Computed values

compound, case, method, remark, energy position of peak 5 of 5 in the O K-edge X-ray absorption near-edge structure [eV]
amorphous In-Ga oxide (In:Ga = 2:1), "O atom (neighbours In at 2.06 Å (which has 6 O), In at 2.06 Å (7 O), In at 2.08 Å (6 O)), defect-free, quenched sample 7, 1 eV broadening, energy scale calibrated to ZnO's measured peak", r2SCAN with half a core hole, such values missed their lab check; a learned potential made the glass, 546.4
amorphous In-Ga-Zn oxide (In:Ga:Zn = 1:3:2), "O atom (neighbours Ga at 1.92 Å (which has 4 O), Ga at 1.97 Å (4 O), In at 2.18 Å (5 O); 2.51 Å from the defect) at an O vacancy (charge +2; the missing O was bonded to 1 In and 2 Ga; nearest metals Ga at 2.3 Å, In at 2.3 Å, Ga at 2.8 Å, Ga at 3.2 Å and Ga at 3.2 Å), 1 eV broadening, energy scale calibrated to ZnO's measured peak", LAK with a full core hole on r2SCAN geometries, such values missed their lab check; a learned potential made the glass, 542.4